With r²SCAN shifted to the HSE06 gap, we obtain for cesium sodium neptunium oxide (Cs4NaNp3O12) in No. 71 a refractive index along the a axis at 589 nm of 2.03, a nb(589 nm) of 2.01 and a nc(589 nm) of 1.99.

With r²SCAN+U shifted to the HSE06 gap, we obtain for MnLaTeO6 in No. 15 a refractive index at 589 nm at 32° to the c axis of 1.90, a principal refractive index at 589 nm (34° from a) of 1.99 and a nb(589 nm) of 2.05.

Calculations on Ca3Si4P6 in No. 11 with r²SCAN shifted to the HSE06 gap yield a refractive index at 589 nm normal to the ab plane of 3.37, a nb(589 nm) of 3.53 and a refractive index along the a axis at 589 nm of 3.66.

Calculations on BaSrCu2Se2F2 in P4mm with r²SCAN shifted to the HSE06 gap yield an ordinary index no at 589 nm (E ⊥ c) of 2.54 and a nc(589 nm) of 2.32.